Calculated properties

crystal, space group, case, method, remark, result
In₆Rh, P4/mmm, "neutral In vacancy defect (site 1 of 3), 28-atom cell, Rh-rich growth conditions", SevenNet-l3i5 (machine-learned potential), doubtful: it relaxed to a cell whose proportions differ from the given one's by over 8%, E_f 0.04 eV
La3Cu4AlIn3, R3m, -, GGA-PBEsol, -, formation energy from the elements -0.31 eV/atom
ScYAs, P4/nmm, "(101) face, 14.4 Å slab", LDA, -, DOS near E_F (about ±0.2 eV) 1.164 states/eV per atom
Sc₄SiPS₂, I4̄m2, "(100) face, 13.1 Å slab", r²SCAN+rVV10, -, work function Φ 3.63 eV